Computed values

GGA-PBEsol gives tetragonal Ga$_{3}$PdIr$_{2}$(1 0 1) surface in P4/mmm (thickness t = 5.6 Å) a γ$_{surf}$ of 1.89 J/m^2. r²SCAN predicts that monoclinic AlMnB(0 1 0) surface in C2/m (thickness t = 8.7 Å) has a γ$_{surf}$ of 2.05 J/m^2. MS2 gives t-tellurium(0001) surface (thickness t = 11.9 Å) (remark: doubtful: it includes the strain energy of another functional's geometry) a γ$_{surf}$ of 0.33 J/m^2. PET-OMat-S (machine-learned potential) predicts that rhombohedral HgCd$_{4}$Se$_{2}$Te$_{3}$(0 1 0) surface in R3m (thickness t = 4.5 Å) has a γ$_{surf}$ of 0.14 J/m^2. HISS predicts that orthorhombic RhTi$_{7}$(1 0 0) surface in Immm (thickness t = 4.6 Å) (remark: doubtful: it includes the strain energy of another functional's geometry) has a γ$_{surf}$ of 2.25 J/m^2. sX-LDA gives the (11-20) surface of NaLiBe2As2 in P-3m1 (3.8 Å film) (remark: doubtful: it includes the strain energy of another functional's geometry) a γ$_{surf}$ of 0.67 J/m^2. LDA gives the (11-20) surface of CrMoCN in P3m1 (8.3 Å film) (remark: doubtful: it includes the strain energy of another functional's geometry) a γ$_{surf}$ of 2.95 J/m^2. PET-OMat-S (machine-learned potential) predicts that tetragonal ZrScMg(1 0 0) surface in I4mm (thickness t = 8.0 Å) has a γ$_{surf}$ of 1.29 J/m^2.